[r²SCAN+rVV10] Sn3InSb in No. 12, element: Sn: site-to-site spread in ¹¹⁹Sn isomer shift (δ_max − δ_min) = 0.04 mm/s, quadrupolar splitting (QS) of tin-119 = 1.09 mm/s